| formula | symmetry | case | method | remark | result |
|---|---|---|---|---|---|
| Cs3Li2Br5 | Cm | Se substituting for Br (3-fold site), 1 in 15 | r2SCAN+D4 | - | energy of substitution 2.84 eV |
| Ba2MgF6 | P-3m1 | - | optB88-vdW | - | calculated minimum direct energy gap 7.607 eV |
| CsMg$_2$Zn$_2$As$_3$ | No. 47 | neutral native As interstitial ($\mathrm{As_{i}}$), cell size N$_{atoms}$ = 32 | DFT (PBEsol) | doubtful | net spin magnetic moment per cell 0.333 μB; largest single-site spin moment (m$_{max}$) 0.061 μB |
| Zr3US4Se4 | Pm | - | MACE-MPA-0 (machine-learned potential) | - | formation enthalpy -1.31 eV per atom |